r2SCAN with a full core hole run on non-crystalline In-Zn oxide of metal composition In:Zn = 2:1, mean spectrum of 8 random O atoms, quenched structure 6, no defects, broadening of 1 eV, energy axis shifted so the ZnO peak matches experiment (remark: not checked against measurements; a learned potential made the glass) finished: σ_peak (O K-edge absorption, 1st of 2 peaks) = 0.97 Mb, O K-edge XAS peak cross-section (peak 2 of 2) = 0.78 Mb
r2SCAN+rVV10//rev-vdW-DF2 run on CH3OH(ads) → CH3O(ads) + H(ads) on Mo(110) at a PF3 precoverage of 3.6 nm⁻², in-plane cell area 1.12 nm² (remark: not checked against measurements) finished: reaction energy E_rxn, non-interacting separate adsorbates = -1.46 eV
optB86b-vdW run on a bilayer of ZrSSe (S-Zr-Se from the bottom) on ZrSe2 in AbC BcA stacking, sites lettered from the bottom, anions in capitals, strained to a common lattice (remark: not checked against measurements; sensitive to the choice of valence shells) finished: relative energy with respect to AbC AbC stacking = 31.19 meV per unit cell, vertical distance between the nearest atomic planes of adjacent layers = 3.111 angstrom
PBEsol run on Ge(100)-(2×1), with one SH and one H on each dimer, and every SH on the same side of the row, band of the rock of CH3 bonded to N (the 2nd highest in wavenumber of 3 such; 3 modes per cell) at the reacting site after the step S-H* + Hf(NMe2)4 → S-Hf(NMe2)3* + HNMe2, 1.3 nm² cell (remark: the product may have lower forms) finished: intensity-weighted average harmonic wavenumber = 1100 cm^-1
ωB97M-V/SMD//B3LYP-D4 run on hydrolysis of the Si–N bond in the SiCN cluster model SiF3-NHCH3 by H2O in aqueous solution, model with 3 extra explicit waters, reacting associatively in pure water (remark: this method missed its lab check; a structure keeps a stray imaginary mode) finished: electronic energy change from the isolated reactants to transition state 2 (hydrogen transfer) = -28.5 kJ mol⁻¹
r2SCAN+rVV10 run on polar o-HfO2 co-doped on the cation sublattice with Ca (3.12%) and Mo (3.12%), stress-free boundary conditions, one quasirandom Hf30CaMoO64 simulation cell, whole-cell polarization switching that swaps polar and spacer layers finished: mean anion displacement relative to the cations = 0.568 angstrom, effective charge of an anion over its travel = -1.95 e
r2SCAN+rVV10 run on alpha-cristobalite SiO2 (101) surface carrying 4.9 × 10¹⁴ single silanols/cm², gain peak (mostly the rock of CH3 bonded to C) in the infrared difference spectrum (after less before, reacting groups only, field normal to the surface, 20 cm-1 line width) of the step O-H* + Hf(OiPr)4 → O-Hf(OiPr)3* + iPrOH, in-plane cell area of 1.6 nm² (remark: not checked against measurements; the product may have lower forms) finished: increase in infrared intensity per cell (equivalent single line of the same height) = 12 km/mol
harmonic transition-state theory on RPBE//rev-vdW-DF2 run on the reaction HfBr2* + H* → HfBr* + HBr* on Si-terminated HfSi(210) (axes b < c < a) (remark: the saddle is mainly another motion than the bond's breaking) finished: log₁₀(k1/s⁻¹), forward step, per site with θ = 1 for each adsorbed reactant, T = 200 °C = -11.5, log₁₀(k1/s⁻¹), forward step, per site with θ = 1 for each adsorbed reactant, T = 300 °C = -7.0, log₁₀(k1/s⁻¹), forward step, per site with θ = 1 for each adsorbed reactant, T = 400 °C = -3.8, log10 of the backward rate constant in site⁻¹ s⁻¹ at 300 °C and unit coverages = 13.1
r2SCAN on r2SCAN+rVV10 geometries run on bare β-Si3N4(0001), Si atom (in Cl4Si2; bonded to Cl and Si, and to 3 N of the surface) of reacted Si2Cl6 (split into Cl4Si2 (on N and Si) and 2 × Cl (on Si)), coverage 0.67 per nm² (remark: the surface is metastable, as it has a lower form; other products may be lower) finished: atoms-in-molecules (AIM) charge on Si in the ground state = 2.17 e, atoms-in-molecules (AIM) charge on Si with the core vacancy present and its charge counted = 1.40 e, ΔN_Bader of the adsorbate (core-hole state minus ground state, overestimates charge transfer) = 0.89
r²SCAN run on wurtzite GaN, B–N defect pair (B_Ga–N_i), charge -1, Cs symmetry, atom: the defect's N, with 1 B, 1 N and 1 Ga as neighbours finished: on-site force constant along the stiffest axis (all other atoms fixed) = 51.6 eV/Å², middle eigenvalue of the on-site force-constant matrix with all other atoms held fixed = 27.0 eV/Å², smallest eigenvalue of the on-site force-constant matrix with all other atoms held fixed = 3.65 eV/Å²
r2SCAN+rVV10 run on initially unpassivated rhodium (111) surface with fluorine adsorbed to an areal density of 1.3 atoms/nm², reaction HF(g) → F(surface) + 1/2 H2(g), surface area of 0.75 nm² per cell (remark: this method missed its lab check; its electronic state is in doubt; r2SCAN+rVV10's magnetism here may be an artefact) finished: coverage-averaged reaction energy, 0 → this coverage = -0.05 eV
HSE06 run on wurtzite AlN, Mn substituting for Al (Mn_Al), charge +2, spin 1, about C3v symmetry, nucleus: Al with 4 N at 1.86 to 1.98 Å, 3.15 Å from the atom with the most spin, mean of 6 alike (remark: the isotropic part lacks core polarization) finished: principal ²⁷Al hyperfine coupling of smallest magnitude = 6.48 MHz, principal ²⁷Al hyperfine coupling of second-largest magnitude = 6.73 MHz, principal ²⁷Al hyperfine coupling of largest magnitude = 9.57 MHz
r2SCAN+rVV10 run on GaF3 (amorphous), ligand transfer F* + TiCl4 → Cl* + TiFCl3, which hands Cl to a top Ga atom (originally bonded to 5 F), surface area of 1.39 nm² per cell (remark: not checked against measurements; one site of one small amorphous model) finished: energy of the lowest-energy bound state located relative to the separated reactants = -2.35 eV, reaction energy from the deepest bound state found to the separated products = 1.78 eV
r²SCAN run on amorphous InGaZnO4 cooled from the melt at 3 K/ps, O atom (bonded to 2 In and 1 Ga; 3.15 Å from the defect) at an O vacancy (charge +2; the missing O was bonded to 3 Ga; nearest metals Ga at 1.6 Å, Ga at 2.1 Å, Ga at 2.7 Å, Ga at 2.7 Å and In at 3.2 Å) (remark: such values missed their lab check; a learned potential made the glass; includes a lasting rearrangement of the glass) finished: ¹⁷O QCC (C_Q) = -5.34 MHz, asymmetry parameter η of the electric field gradient tensor = 0.56
harmonic transition-state theory on optB88-vdW//rev-vdW-DF2 run on decomposition of surface-bound CH3OH to surface-bound CH2OH and H on Ir(211) with 12.8 coadsorbed F atoms per nm², in-plane cell area 1.09 nm² (remark: the same calculation in rev-vdW-DF2 missed its lab check on clean surfaces' barriers; any barrier to entering the layer is left out) finished: log10 of the reactive uptake coefficient at 300 °C, excluding site blocking by the layer = 0.0
rev-vdW-DF2 run on Mg on one top-plane N site of the N-terminated ε-TaN(10-11) surface, Mg does not stay on-site when relaxed (remark: this method missed its lab check on pure metals; reference state: metastable, as a structure with a displaced host atom lies over 1 eV lower) finished: energy of segregation from the corresponding site 4.8 Å deep to this site (negative if favorable) = -8.21 eV
HSE06-D3(BJ)//r2SCAN+rVV10 run on (110) surface of GaP, otherwise clean, reaction C2H5* + H* → C2H6(g) (recombinative desorption) at two bonded surface atoms (Ga-C2H5 and P-H), in-plane supercell area of 1.25 nm² (remark: r2SCAN+rVV10 missed its lab check on barriers; a higher saddle may lie on the way) finished: activation energy = 1.82 eV, E(TS) − E(adsorbed products) = 1.92 eV
rev-vdW-DF2//r2SCAN+rVV10 run on Si0.5Ge0.5(100)-(2×1), with one H on each dimer atom, etch step (*Ge)2(*SiH)Ge• + CH2F2(g) → (*Ge)2(*SiH)GeF + CH2F(g) (the dangling bond taking F from CH2F2), 1.22 nm² cell (remark: r2SCAN+rVV10 missed its lab check on barriers; one random arrangement of the alloy; semilocal DFT tends to lower or remove radicals' barriers) finished: ΔE‡ relative to the adsorbed reactants = 1.05 eV, saddle-point energy relative to the separated-reactant asymptote = 0.86 eV, E(TS) − E(adsorbed products) = 0.63 eV, maximum energy increase from any state to any later state along the reaction path, counting desorption = 1.05 eV
PBE0-D3(BJ)//ωB97X-D3(BJ) run on gas-phase dissociative electron attachment e⁻ + Zr(NHMe)(NMe2)3 → Zr(NHMe)(NMe2)2 + NMe2⁻ (remark: not checked against measurements) finished: thermochemical onset at 0 K = 3.20 eV
PBE0-D3(BJ) on r2SCAN+rVV10 geometries run on amorphous SiOC (9 at.% C, no H, modeled as Si42C10O64), reaction Si-C + HCl → Si-Cl + H-C of one molecule with one Si-C bond, reaction at Si having 2 Si–O and 2 Si–C bonds, cleaving a representative 1.89 Å bond to C that is 4-fold coordinated by Si at 82°, 112° and 120° to the cleaved bond (remark: not checked against measurements; the glass is a bond-switching model) finished: pre-reactive complex energy relative to the separated reactants (free molecule and empty glass) = -0.43 eV
r²SCAN run on a-InGaZnO (In:Ga:Zn = 2:3:1), Ga atom (bonded to 4 O; 3.39 Å from the defect) at interstitial H (charge -1; as a hydroxyl; nearest metals Ga at 2.5 Å, In at 2.6 Å, In at 2.7 Å, In at 3.0 Å and In at 3.2 Å) (remark: such values missed their lab check; a learned potential made the glass; it may ionize in a larger cell; metals trap two of the electrons, and in HSE06 such forms are almost never as stable as charge +1) finished: NQCC C_Q for Ga-71 = -18.4 MHz, asymmetry parameter η of the electric field gradient tensor = 0.27
PBEsol on HSE06 geometries run on h-BN, C–C defect pair (C_B–C_B), at the measured lattice, charge +1, spin 1/2, about C2v symmetry, nucleus: N with 1 C at 1.39 Å and 2 B at 1.47 to 1.48 Å, 1.39 Å from the atom with the most spin, mean of 2 alike finished: ¹⁴N isotropic hyperfine coupling constant = -3.13 MHz, axial part b of the ¹⁴N hyperfine interaction (A∥ = a_iso + 2b) = 1.71 MHz, CQ(¹⁴N) = 2.43 MHz, Voronoi spin population of the atom = 0.034 electrons
PBEsol run on H/Si(100)-(2×1) at 1 ML coverage (one H on each dimerized Si), band of the antisymmetric deformation of CH3 bonded to N (4 modes per cell) at the reacting site after the step Si-H* + Mo(NtBu)2(NMe2)2 → Si-Mo(NtBu)2(NMe2)* + HNMe2, in-plane cell area of 1.2 nm² (remark: not checked against measurements; the product may have lower forms; rough, from few k-points) finished: IIR per cell (in-plane, x + y) = 31 km/mol
PBE0-D3(BJ) on r2SCAN+rVV10 geometries run on La2O3 in the amorphous state, reaction La-O + HCl → La-Cl + H-O of one molecule with one La-O bond, reaction at one typical 2.41 Å bond, where the attacked La has 6 O ligands and the departing O binds 4 La at 95°, 98° and 110° to that bond (remark: a learned potential made the glass) finished: theoretical Γ-point band gap of the cell before the molecule is introduced = 5.65 eV